Within r2SCAN+rVV10, CsZnBi (space group P6₃/mmc) is found to have a bulk modulus of 24 GPa. Within r2SCAN+U+rVV10, FeAu₃Cl₆ (space group P312) is found to have a largest atomic moment of 4.02 μB, a magnetisation of 0.00 T and a lead of parallel spins over the best other order of -7.4 meV per magnetic atom. LiCoF₄ (space group P2₁/c) was studied in r2SCAN+rVV10, where its net moment equals 0.00 μB per atom. Within r2SCAN+rVV10, Ba₄SbI₅ (space group Immm) is found to have an energy of formation of -1.89 eV per atom. Within r2SCAN+U, Na₂NiIO₆ (space group P2₁/c) is found to have a largest atomic moment of 1.81 μB, a magnetisation of 0.32 T, a size of the spin polarisation at Fermi level of 100 % and a lead of parallel spins over the best other order of 11 meV per magnetic atom. Within r2SCAN meta-GGA, NaSiH₃ (space group P6₃mc) is found to have a density of 1.01 g/cm³ and a cohesive energy of 2.60 eV/atom. LuTaO₄ (space group Pnna) was studied in r2SCAN, harmonic, where its lowest optical phonon at Γ (negative if imaginary) by r2SCAN equals 72 cm⁻¹, its highest phonon at Γ without the LO shift by r2SCAN equals 830 cm⁻¹, its lowest phonon among the waves that double the cell (negative if imaginary) by r2SCAN equals 42 cm⁻¹, its most imaginary phonon (negative, or 0 if there is none) by r2SCAN equals 0 cm⁻¹, its top of the phonon spectrum by r2SCAN equals 850 cm⁻¹ and its mean phonon frequency by r2SCAN equals 363 cm⁻¹. Within r2SCAN meta-GGA, Ca4PtAu2Cd (space group P4/mmm) is found to have a volume of 23.6 Å³ per atom. α-Mg₂C₃ was studied in r2SCAN meta-GGA, where its shear modulus equals 49.4 GPa and its Young's modulus equals 127 GPa. Within r2SCAN meta-GGA, Ba₃PBr₃ (space group P2/m) is found to have a net moment of 0.00 μB per atom. Within r2SCAN+rVV10, PbBr₂ (space group P3̄m1) is found to have a density of 5.78 g/cm³ and a cohesive energy of 3.04 eV/atom. In the lab, PbBr2 (Pnma) shows a density of 6.66 g/cm³ and a cohesive energy of 2.4 eV per atom. NbRuIrSi (space group Cmc2₁) was studied in r2SCAN meta-GGA, where its density equals 11.79 g/cm³, its cohesive energy equals 6.80 eV/atom and its states at Fermi level equals 0.40 per eV per atom. Cs₃LuCl₆ (space group I4/m) was studied in r2SCAN+rVV10, where its net moment equals 0.00 μB per atom. Within DFT (PBE), Ta₄WSiB₂ (space group I4/mcm) is found to have an energy of formation of -0.69 eV per atom. Within r2SCAN+rVV10, KFe₂F₆ (space group P3̄1m) is found to have an energy of formation of -2.68 eV per atom. Sr2ScSbO6 (space group R-3) was studied in r2SCAN meta-GGA, where its calculated least direct gap equals 4.59 eV.